crystal & space group & case & functional & remark & result \\
\hline
HfSeTe & - & 2D sheet, both in-plane lattice constants changed by +1.2% & HSE03 & - & calculated smallest direct gap 1.218 eV \\
W₃S₅Se & - & 2D sheet, +0.75% uniaxial strain along the shortest lattice vector & GLLB-SC & doubtful & hole mass (harmonic mean over directions) 0.400 m_e \\
ordered K₀.₆Na₀.₄Cl & Immm & +0.5% strain applied along the [010] axis & PBE & - & energy relative to the unstrained cell 0.090 meV/atom; uniaxial stress, positive in tension 0.193 GPa \\
CoNiGeSi & P2₁ & -2.4% strain applied along the [100] axis & PBE & - & volume 11.9 Å³/atom \\
Mg₆AuAg & P4/mmm & - & WC & - & calculated band gap 0.00 eV \\
CuZr & Cm & -1.5% biaxial strain in the (010) plane & PBE & - & volume 17.3 Å³/atom \\
SnAl₂ & P-3m1 & in the unit cell of GaAl₂ & SCAN & doubtful & mean Fermi velocity 13.88 10⁵ m/s \\
TaTiO₄ & Cmmm & (100) in-plane biaxial strain of +0.75% & MACE-MPA-0 (machine-learned potential) & - & volume 11.6 Å³/atom \\